Simulation summary

- Cu2CdGeSeSTe2 [Cm]: DFT (LDA) (remark: doubtful: it includes the strain energy of another functional's geometry) ΔH_mix relative to Cu2CdGeSe2Te2 (Fmm2) and Cu2CdGeS2Te2 (Fmm2) -1.946 meV per atom